DFT results

With HSE06, we obtain for Ca2NI (space group P63/mmc) a magnetization M of 0.00 Bohr magnetons per atom.